We ran r2SCAN on Ti5Co7 (P-3m1) and found that its elastic constant (C11) is 255 GPa, its elastic constant (C12) is 135 GPa, its elastic constant (C13) is 107 GPa, its elastic constant (C33) is 261 GPa, its elastic constant (C44) is 36.6 GPa and its elastic constant (C14) is 15.1 GPa.
We ran r2SCAN+U shifted to the HSE06 gap on NiPd(BO<sub>3</sub>)<sub>2</sub> (No. 148) and found that its onset of direct absorption at 1 per μm is 3.18 eV, its calculated onset above band gap is 0.12 eV, its onset of direct absorption at 10 per μm is 3.27 eV, its direct absorption at 589 nm is 0.00 per μm and its efficiency of an ideal solar cell 0.5 μm thick by direct absorption is 2.8 %.
When Tl<sub>2</sub>Ag<sub>2</sub>PuSe<sub>4</sub> (thallium silver plutonium selenide) (No. 12) is calculated with r2SCAN+rVV10, the bulk over shear modulus is 2.58, the longitudinal sound speed is 2.75 km/s, the transverse sound speed is 1.39 km/s, the mean sound speed is 1.56 km/s, the Debye temperature is 157 K and the minimum lattice thermal conductivity is 0.35 W/(m K).
When La<sub>3</sub>AlSe<sub>2</sub> (lanthanum aluminum selenide) (No. 71) is calculated with r2SCAN+rVV10, the formation energy is -1.59 eV/atom.
When BaCaAgF<sub>7</sub> (barium calcium silver fluoride) (No. 14) is calculated with r2SCAN, the energy above hull is 48 meV/atom, the cohesive energy is 4.30 eV/atom and the density is 4.64 g/cm³.
When LiTi<sub>2</sub>O<sub>4</sub> (lithium titanium oxide) (No. 10) is calculated with r2SCAN+U, the interband ε2 (0.5 eV) is 7.0, the interband ε2 (0.75 eV) is 6.2, the interband ε2 (1 eV) is 5.5, the interband ε2 (1.25 eV) is 3.5, the interband ε2 (1.5 eV) is 2.0 and the interband ε2 (2 eV) is 0.59.
Experiment gives NaBaPO4 (phase not stated) a density of 4.27 g/cm³ (Eu-doped). When NaBaPO<sub>4</sub> (No. 156) is calculated with r2SCAN, the energy above hull is 0.0 meV/atom, the cohesive energy is 5.41 eV/atom and the density is 4.29 g/cm³.
We ran HSE06 on SrNbH5 (Pnnm) and found that its calculated least direct gap is 0.45 eV, its calculated band gap with spin-orbit coupling is 0.32 eV and its calculated least direct gap with spin-orbit coupling is 0.45 eV.
We ran r2SCAN on intermetallic MnAl (No. 51) (remark: metallic, and in good metals electrons carry most of the heat) and found that its bulk over shear modulus is 1.14, its longitudinal sound speed is 6.45 km/s, its transverse sound speed is 4.10 km/s, its mean sound speed is 4.51 km/s, its Debye temperature is 558 K and its minimum lattice thermal conductivity is 1.4 W/(m K).
When intermetallic BaPdIn<sub>2</sub> (No. 63) is calculated with r2SCAN, the elastic constant (C11) is 89.7 GPa, the elastic constant (C12) is 35.4 GPa, the elastic constant (C13) is 48.3 GPa, the elastic constant (C22) is 45.6 GPa, the elastic constant (C23) is 26.9 GPa and the elastic constant (C33) is 82.2 GPa.
When intermetallic Sc<sub>2</sub>Pd<sub>2</sub>In (No. 127) is calculated with r2SCAN, the interband ε2 (0.5 eV) is 107, the interband ε2 (0.75 eV) is 56, the interband ε2 (1 eV) is 36, the interband ε2 (1.25 eV) is 29, the interband ε2 (1.5 eV) is 24 and the interband ε2 (2 eV) is 15.
When P<sub>2</sub>O<sub>3</sub>F<sub>4</sub> (No. 54) is calculated with r2SCAN+rVV10, the calculated band gap is 6.54 eV.
We ran r2SCAN on ScZrGa (P63/mmc) and found that its shear modulus is 48.1 GPa, its Young's modulus is 123 GPa, its Poisson ratio is 0.27, its density is 5.64 g/cm³, its hydrostatic bulk modulus is 90.4 GPa and its universal anisotropy index is 0.45.
We ran r2SCAN on intermetallic V<sub>8</sub>W<sub>3</sub>Al (No. 160) and found that its interband ε2 (0.5 eV) is 70, its interband ε2 (0.75 eV) is 66, its interband ε2 (1 eV) is 48, its interband ε2 (1.25 eV) is 39, its interband ε2 (1.5 eV) is 36 and its interband ε2 (2 eV) is 33.
When PbMnInCl<sub>5</sub> (lead manganese indium chloride) (No. 15) is calculated with r2SCAN with spin–orbit coupling, the magnetic anisotropy constant is 0.037 MJ/m³ and the magnetic anisotropy energy is 0.057 meV per magnetic atom.
We ran r2SCAN on intermetallic Ti<sub>8</sub>Nb<sub>2</sub>Ir (No. 12) and found that its field gradient Vzz (Nb) is -4.38 ×10²¹ V/m², its field gradient's asymmetry (Nb) is 0.68, its quadrupole coupling size (Nb) is 33.9 MHz and its highest NQR line (Nb) is 5.43 MHz.
We ran r2SCAN on HfNi2Sn2 (P4/nmm) and found that its unscreened plasma energy of free electrons is 3.71 eV, its least unscreened plasma energy over polarisations is 3.51 eV, its lowest plasmon is 14.45 eV, its sunlight absorbed by an opaque piece is 45 %, its daylight through a 10 nm film is 22 % and its width of hyperbolic range is 0.00 eV.
We ran r2SCAN on Pd<sub>3</sub>SbO<sub>8</sub> (No. 166) and found that its calculated band gap is 0.00 eV.
We ran r2SCAN+rVV10 on C14H12O2Se (C2/c) and found that its elastic constant (C46) is -1.9 GPa.
When Mn2PdCuSb2 (R3m) is calculated with r2SCAN, the log moment slope with log volume is 0.20 and the hydrostatic bulk modulus is 93.6 GPa.
When intermetallic La<sub>8</sub>CoIr<sub>2</sub> (No. 12) is calculated with r2SCAN, the absorption of a small sphere in water (400 to 700 nm) is 21 μm²/μm³ and the absorption of a small sphere in water (700 to 1350 nm) is 4.8 μm²/μm³.
We ran r2SCAN on BaAg<sub>2</sub>ZnF<sub>6</sub> (barium silver zinc fluoride) (No. 14) and found that its electron mass (along b) is 0.48 m_e, its electron mass (at 13° from a) is 0.50 m_e and its electron mass (at 13° from the normal to the ab plane) is 0.52 m_e.
When intermetallic SrPdGaAl (No. 160) is calculated with r2SCAN, the field gradient Vzz (Al) is 3.18 ×10²¹ V/m², the field gradient's asymmetry (Al) is 0.00, the quadrupole coupling size (Al) is 11.3 MHz and the highest NQR line (Al) is 3.38 MHz.
We ran r2SCAN+rVV10 on KAg<sub>3</sub>Br<sub>6</sub> (potassium silver bromide) (No. 65) and found that its mean Bader charge (K) is 0.85 e, its mean Bader charge (Ag) is 0.62 e and its mean Bader charge (Br) is -0.45 e.